Calculated properties

Calculations on AuAlCl4 (C2/m) (under 1 GPa pressure) with PBE+D3(BJ) yield a reciprocal of the direction-averaged inverse hole effective mass of 2.618 m₀. Calculations on CrWMo2O12 (Imm2) with DFT-PBEsol (remark: doubtful) yield a reciprocal of the direction-averaged inverse hole effective mass of 0.644 m₀. In the lab, TiO2 (I41/amd) shows a hole mass of 0.8 m_e (anatase). With DFT (LDA), we obtain for anatase titanium dioxide (I41/amd) a reciprocal of the direction-averaged inverse hole effective mass of 1.364 m₀. With DFT (r2SCAN), we obtain for MgZn2O3 (P3m1) (under 12 GPa pressure) (remark: doubtful) a reciprocal of the direction-averaged inverse hole effective mass of 0.770 m₀. With DFT (LDA), we obtain for a two-dimensional crystal of PbHgSe2 (+0.75% in-plane biaxial strain) a reciprocal of the direction-averaged inverse hole effective mass of 0.078 m₀, a strain energy Es of 0.849 meV atom⁻¹ and an average in-plane stress σ2D (+ tensile, − compressive) of 0.492 N/m. With optB88-vdW, we obtain for Al8Se5S3 (Pm) (+1.6% biaxial strain in the (001) plane) a reciprocal of the direction-averaged inverse hole effective mass of 0.461 m₀. Calculations on CaSnMoO6 (P312) with DFT-PBE (remark: doubtful) yield a reciprocal of the direction-averaged inverse hole effective mass of 4.830 m₀. Calculations on Rb2CdSe2O6 (R-3m) with DFT (r2SCAN) (remark: doubtful) yield a reciprocal of the direction-averaged inverse hole effective mass of 7.805 m₀. With DFT-PBEsol, we obtain for ordered Ge1.5Si1.5N4 (P-6) (+3% uniaxial strain parallel to [0001]) a reciprocal of the direction-averaged inverse hole effective mass of 1.191 m₀ and a uniaxial stress (tension positive) of 11.93 GPa. With DFT-PBEsol, we obtain for ordered LiTa0.5Nb0.5O3 (R-3) (-3.6% uniaxial strain parallel to [0001]) a reciprocal of the direction-averaged inverse hole effective mass of 0.767 m₀, a strain energy Es of 9.426 meV atom⁻¹ and a uniaxial stress (tension positive) of -7.524 GPa. With vdW-DF-cx, we obtain for ScZnAlO4 (R3m) (-2% biaxial strain in the (0001) plane) (remark: doubtful) a reciprocal of the direction-averaged inverse hole effective mass of 1.971 m₀. Calculations on lanthanum scandate (P3m1) with DFT-PBE yield a reciprocal of the direction-averaged inverse hole effective mass of 2.014 m₀.